{"formula": "Cu4CsSe3", "sg": "P4/mmm, tetragonal", "case": "DFT-r2SCAN optimised crystal structure", "xc": "HSE06 + Boltzmann transport with a constant mean free path", "remark": "not checked against measurements", "transverse orbital magnetoresistance Δρ/ρ (averaged over three axes, with field times mean free path at 100 T nm) [%]": 0.93, "transverse orbital magnetoresistance Δρ/ρ (averaged over three axes, with field times mean free path at 1000 T nm) [%]": 29, "longitudinal orbital magnetoresistance Δρ/ρ (averaged over three axes, with field times mean free path at 100 T nm) [%]": 0.23, "longitudinal orbital magnetoresistance Δρ/ρ (averaged over three axes, with field times mean free path at 1000 T nm) [%]": 3.0}
{"formula": "organosilicate glass (SiCOH) with 25% of its bridges as Si-CH2-Si (Si32C16O48H32 model)", "case": "one He atom, bottleneck in one cell, ring of 8 Si + 2 C + 6 O, center 1.22 Å from the closest atom of the pristine glass, closest contact d(He–H) = 2.13 Å", "xc": "r²SCAN+rVV10", "remark": "the glass is a bond-switching model", "length of the hop over the barrier [Å]": 7.6, "largest net move of an atom of the glass in the hop over the barrier [Å]": 0.0, "barrier of that single hop from its shallower side (at coarser settings) [eV]": 0.23, "barrier of that single hop from its deeper side (at coarser settings) [eV]": 0.24}
{"formula": "reaction of SiCl(CH3)3 with SiH4 to form CH3Si(CH3)2SiH3 and HCl in the gas phase", "xc": "PBE0-D3(BJ)//ωB97X-D3(BJ)", "remark": "not checked against measurements", "activation enthalpy at 298 K (from separated reactants, singlet path) [kJ/mol]": 226.3}
{"formula": "an O vacancy near the interface of amorphous Al2O3 on amorphous InGa3Zn2O8", "case": "4.9 Å into the amorphous InGa3Zn2O8 from interface 1, total charge 0, reaction: the O vacancy + H2 → 2 H on its cations", "xc": "r²SCAN+rVV10", "remark": "one path at one site in one model; not checked against measurements", "forward barrier [eV]": 0.82, "reverse barrier [eV]": 1.05, "reaction energy (final less initial state) [eV]": -0.23}
{"formula": "Ga-Zn-O in the amorphous phase (Ga:Zn at. ratio 5:1)", "case": "O atom (bonded to 2 Ga and 1 Zn; 2.56 Å from the defect) at an O vacancy holding two H (charge 0; as two H on metals; the missing O was bonded to 2 Ga and 2 Zn; nearest metals Zn at 1.8 Å, Ga at 2.0 Å, Ga at 2.1 Å, Zn at 2.3 Å and Ga at 3.3 Å)", "xc": "HSE06 on r²SCAN geometries", "remark": "such values missed their lab check; a learned potential made the glass", "quadrupole coupling C_Q of ¹⁷O [MHz]": 3.17}
{"formula": "methylated amorphous SiO2 with 2.8 × 10¹⁴ Si-CH3/cm² and 1.4 × 10¹⁴ OH/cm² (SiOCH model)", "case": "reaction O-H* + SiH3Me → O-SiH2Me* + H2 (SiH3Me = methylsilane), 1.45 nm² surface unit cell", "xc": "rev-vdW-DF2//r²SCAN+rVV10", "remark": "not checked against measurements; one patch of a glass that a learned potential made; the slab may have a lower form", "reaction energy (from the separated reactants to the adsorbed products) [eV]": -1.17, "reaction energy (from the separated reactants to the separated products) [eV]": -1.11, "desorption energy of the gaseous product [eV]": 0.05}
{"formula": "germanium (Ge)", "sg": "Fd-3m, cubic", "case": "platinum interstitial at an intrinsic-type stacking fault with (111) fault plane, defect charge 0, most favorable bulk site taken as zero", "xc": "r²SCAN (VASP)", "remark": "not checked against measurements", "site energy (0.0 Å from the fault's middle, beside 6 Ge) [eV]": -0.356, "site energy (1.6 Å from the fault's middle, beside 6 Ge, the lower of its 2 distinct values) [eV]": -0.129, "site energy (1.6 Å from the fault's middle, beside 6 Ge, the higher of its 2 distinct values) [eV]": 0.523, "site energy (3.2 Å from the fault's middle, beside 6 Ge) [eV]": -0.154, "site energy (13.1 Å from the fault's middle, beside 6 Ge) [eV]": 0.013}
{"formula": "tetragonal (P42/nmc) ZrO2 with Ti on 12.5% of the cation sites", "case": "clamped to the polar phase's (111) plane at -2% biaxial strain, in its own lowest orientation, one quasi-random Zr28Ti4O64 cell", "xc": "PBEsol", "remark": "not checked against measurements; the tetragonal cell is distorted, and is tetragonal only on average", "mean optical permittivity": 5.70}
{"formula": "surface reaction CH3OH* → CH2OH* + H* on the Al-terminated γ-TiAl(110) surface", "xc": "rev-vdW-DF2", "remark": "not checked against measurements", "reaction energy (each species adsorbed separately) [eV]": 0.06}
{"formula": "hydroxylated (-111) surface of monoclinic HfO2 with 2.3 terminal and 2.3 bridging OH groups per nm²", "case": "N atom (in C6H18HfN3O3; bonded to 2 C and Hf) of the adsorbed product of the step O-Hf(NMe2)3* + O3 → O-Hf(NMe2)2(NMeCH2-OOOH)* (earlier: Hf(NMe2)4 binds at O-H and loses NMe2 as HNMe2), 0.76 nm⁻² coverage", "xc": "HSE06 ΔSCF on r²SCAN+rVV10 geometries", "remark": "its lab check passed, but had no case like this; the product may have lower forms", "core-level N 1s binding energy (from the vacuum level of the adsorbate-free surface, calibrated to one measured line) [eV]": 402.42}
{"formula": "amorphous In-Ga-Zn-O (In:Ga:Zn = 5:1:3)", "case": "O atom (neighbours Zn at 1.96 Å (which has 4 O), Zn at 1.98 Å (4 O), In at 2.16 Å (5 O), In at 2.28 Å (6 O)), melt-quench model no. 3, without defects", "xc": "r²SCAN ΔSCF", "remark": "not checked against measurements; a learned potential made the glass", "core-level O 1s binding-energy shift (relative to its element's mean in the defect-free film) [eV]": 0.27}
{"formula": "one Co interstitial in organosilicate glass (SiCOH) with one CH3 per Si", "case": "-1 charge state, Fermi level at the middle of the gap, averaged over supercells using the most stable site in each", "xc": "r²SCAN+rVV10 on r²SCAN geometries", "remark": "not checked against measurements; the glass is a bond-switching model", "solution energy (against bulk Co) [eV]": 4.95, "solution energy (against a free Co atom) [eV]": 0.06}
{"formula": "Hf-substituted β-Ga2O3 (C2/m, Hf on Ga sites, Hf/(Hf+Ga) = 4.17 at.%, 1.6×10²¹ cm⁻³)", "case": "periodic supercell, dopant charge state q = 0, site next to 6 O, undoped r2SCAN cell parameters, site point group m, SOC not included", "xc": "LAK on r²SCAN geometries", "remark": "not checked against measurements", "Fermi level above the conduction band edge [eV]": 1.305}
{"formula": "amorphous In-Ga-Zn-O (In:Ga:Zn = 5:1:6)", "case": "O atom (bonded to 1 In and 3 Zn; 3.10 Å from the defect) at an O vacancy (charge +2; the missing O was bonded to 4 In; nearest metals In at 1.8 Å, In at 2.2 Å, In at 2.2 Å, In at 2.8 Å and In at 3.6 Å)", "xc": "LAK on r²SCAN geometries", "remark": "such values missed their lab check; a learned potential made the glass; includes a lasting rearrangement of the glass", "quadrupole coupling C_Q of ¹⁷O [MHz]": -1.71}
{"formula": "3C-silicon carbide", "case": "Ag replacing C (Ag_{C}), net charge +3 per defect, number density 1 x 10^20/cm^3, scattering by free charge carriers excluded", "xc": "r²SCAN + T-matrix and Boltzmann transport", "remark": "this method missed its lab check on dopants that give free carriers; the defect's scattering is probably a little low", "lattice thermal conductivity at 300 K (free paths limited by boundaries to 20 nm) [W/(m K)]": 29.0, "lattice thermal conductivity at 300 K (free paths limited by boundaries to 100 nm) [W/(m K)]": 64.3, "lattice thermal conductivity at 300 K (free paths limited by boundaries to 1000 nm) [W/(m K)]": 113}
{"formula": "amorphous Si3N4 with surface densities of 4.3 NH2 and 4.3 NH per nm²", "case": "reaction Ru(tmm)(CO)3 → Ru(tmm)(CO)2* + CO (Ru(tmm)(CO)3 = tricarbonyl(trimethylenemethane)ruthenium) at a full inhibitor layer of butanoic acid (bound by nPrCOOH + NH2* → C4H7O2* + NH3; 4.3 per nm²), less one molecule per cell,, surface cell area 1.16 nm², p = 10 Pa", "xc": "transition-state theory on ωB97M-V//r²SCAN+rVV10", "remark": "not checked against measurements; its edge-sharing tetrahedra may be unusually reactive; one patch of a glass that a learned potential made; the slab has a lower form; with estimated vibrations", "log10 of the rate constant of the reaction from the adsorbed state in s⁻¹ (250 °C)": -5.8}